compound	space group	system	method	lowest optical phonon at the zone centre (negative if imaginary) [cm⁻¹]
ordered CdS0.25Se0.5Te0.25	No. 115	under 4 GPa pressure	PET-OMAD-S (machine-learned potential)	20.29